DFT results

Formula & System & Functional & Remark & Zinc 2p core-level binding energy minus its mean value in the film without defects [eV] \\
\hline
amorphous InGaZnO4 cooled from the melt at 270 K/ps & Zn atom (neighbours O at 1.92, 1.95, 2.07 and 2.13 Å; nearest metal Zn at 2.71 Å), no defects, quench #3 & r2SCAN ΔSCF & not checked against measurements; a learned potential made the glass & 0.25 \\